Calculated properties

formula	case	functional	remark	formation energy referenced to gas-phase NH$_{3}$ and H$_{2}$ [eV]	E$_{ads}$ − E$_{ads}$(clean surface), positive if weaker [eV]
N adatom on Ir(211) already carrying 3.7 CHC species/nm²	supercell area of 1.09 nm²	r2SCAN+rVV10//rev-vdW-DF2	the same calculation in rev-vdW-DF2 missed its lab check on clean surfaces; the search may have missed a lower arrangement of the layer	1.01	0.78